According to r²SCAN, Fe4IrAl5 in Pmmm has a formation energy of -0.36 eV per atom. According to r²SCAN, CaAu2S4O16 in C2/m has a formation energy of -1.35 eV per atom. According to r²SCAN, Li2BiInSe4 in P2/m has a formation energy of -0.89 eV per atom. According to r²SCAN, Gd5O10Te2I3 in C2/m has a formation energy of -2.66 eV per atom. According to r²SCAN+rVV10, CeYGa2Br2 in P3m1 has a formation energy of -1.42 eV per atom. According to r²SCAN, Pd8Ge2Te in C2/m has a formation energy of -0.40 eV per atom. According to r²SCAN, Bi2Ag2S3Cl2 in P-1 has a formation energy of -0.58 eV per atom. As measured, AgF2 (Pbca) has a formation enthalpy of -365.44 kJ/mol. At the r²SCAN+rVV10 level, AgF2 in Cmce shows a formation energy of -1.34 eV per atom. According to r²SCAN, AgBi6O20As4 in P-1 has a formation energy of -1.34 eV per atom. At the r²SCAN level, HoPdZn in P-62m shows a formation energy of -0.79 eV per atom. According to r²SCAN, Ni2Ga2Ge in P-3m1 has a formation energy of -0.30 eV per atom. According to r²SCAN, Al4NiSr in Pmma has a formation energy of -0.42 eV per atom. At the r²SCAN level, MnCo5S8 in F-43m shows a formation energy of -0.61 eV per atom. According to r²SCAN, ordered Mg0.5Zn0.5Cu2 in F-43m has a formation energy of -0.06 eV per atom. According to r²SCAN, Zr4N in Pm-3m has a formation energy of -0.79 eV per atom. According to r²SCAN, Fe5V3Ti4 in Amm2 has a formation energy of -0.14 eV per atom.